DFT results

Ag3AuGa4La2 [#115] by r2SCAN -> field gradient Vzz (Au) -5.18 ×10²¹ V/m², field gradient's asymmetry (Au) 0.00
Al4Au2Sc3 [#12] by r2SCAN -> field gradient Vzz (Au) 27.8 ×10²¹ V/m², field gradient's asymmetry (Au) 0.27, quadrupole coupling size (Au) 367 MHz, highest NQR line (Au) 186 MHz
AlAuBr5 [#15] by r2SCAN+rVV10 -> field gradient Vzz (Au) -11.7 ×10²¹ V/m², field gradient's asymmetry (Au) 0.99, quadrupole coupling size (Au) 155 MHz, highest NQR line (Au) 89.3 MHz
Sr4Ir2In3 [C2/m] by r2SCAN -> field gradient Vzz (Ir) 17.4 ×10²¹ V/m², field gradient's asymmetry (Ir) 0.72, quadrupole coupling size (Ir) 344 MHz, highest NQR line (Ir) 186 MHz
Sr2IrIn8 [P4/mmm] by r2SCAN -> field gradient Vzz (Ir) -0.59 ×10²¹ V/m², field gradient's asymmetry (Ir) 0.00
AuSi2Ti [#63] by r2SCAN -> field gradient Vzz (Au) -16.9 ×10²¹ V/m², field gradient's asymmetry (Au) 0.40
PbPt5Si [#123] by r2SCAN -> field gradient Vzz (Si) 0.39 ×10²¹ V/m²
As4IrLa2Pd3 [#115] by r2SCAN -> field gradient Vzz (Ir) -13.7 ×10²¹ V/m², field gradient's asymmetry (Ir) 0.00
Al2Mg3PtY3 [#189] by r2SCAN -> field gradient Vzz (Pt) 1.14 ×10²¹ V/m², field gradient's asymmetry (Pt) 0.00
PtRh3V12 [#47] by r2SCAN -> field gradient Vzz (Pt) -0.27 ×10²¹ V/m², field gradient's asymmetry (Pt) 0.65
GeIrSn2Sr [#107] by r2SCAN -> field gradient Vzz (Ir) -2.03 ×10²¹ V/m², field gradient's asymmetry (Ir) 0.00
Hg2TeO3 [Pma2] by r2SCAN+rVV10 -> field gradient Vzz (Hg) -54.8 ×10²¹ V/m², field gradient's asymmetry (Hg) 0.38, quadrupole coupling size (Hg) 513 MHz, highest NQR line (Hg) 263 MHz
IrSb3Sr3 [#12] by r2SCAN+rVV10 -> field gradient Vzz (Ir) 12.1 ×10²¹ V/m², field gradient's asymmetry (Ir) 0.47, quadrupole coupling size (Ir) 239 MHz, highest NQR line (Ir) 124 MHz
FePt2Sc [#123] by r2SCAN -> field gradient Vzz (Pt) 15.6 ×10²¹ V/m², field gradient's asymmetry (Pt) 0.55
IrMoNi [#11] by r2SCAN -> field gradient Vzz (Ir) -7.68 ×10²¹ V/m², field gradient's asymmetry (Ir) 0.65, quadrupole coupling size (Ir) 151 MHz, highest NQR line (Ir) 80.9 MHz
AuBrFr2 [#166] by r2SCAN+rVV10 -> field gradient Vzz (Au) 0.136 ×10²¹ V/m², field gradient's asymmetry (Au) 0.00, quadrupole coupling size (Au) 1.80 MHz, highest NQR line (Au) 0.898 MHz